Computed values

| formula | case | functional | O-O distance at the transition state, a bond that the reaction breaks [Å] | lower bound on the imaginary-mode wavenumber of the transition state [cm^-1] |
|---|---|---|---|---|
| monolayer MoS2 | etch step O3(g) → O (on 1 S) + O2 (near the surface, with no covalent bond to it) (O3 breaking its O-O bond), 1.40 nm² cell | r2SCAN+rVV10 | 1.56 | 454 |